Computed values

At the LDA level, the (010) surface plane of AgAuS₂ in C2/m, monoclinic (3.6 Å film) (remark: doubtful: it includes the strain energy of another functional's geometry) shows a γ_surf of 0.74 J/m2.

According to HSE, the (110) surface plane of MgRhSb in F-43m, cubic (8.7 Å film) (remark: doubtful: it includes the strain energy of another functional's geometry) has a γ_surf of 0.99 J/m2.

At the r²SCAN level, the (11-20) surface plane of Fe₂CoNi in R3m, rhombohedral (3.7 Å film) shows a γ_surf of 2.35 J/m2.

According to vdW-DF-C09, the (11-20) surface plane of BaRh₂In in R-3m, rhombohedral (9.2 Å film) (remark: doubtful: it includes the strain energy of another functional's geometry) has a γ_surf of 1.28 J/m2.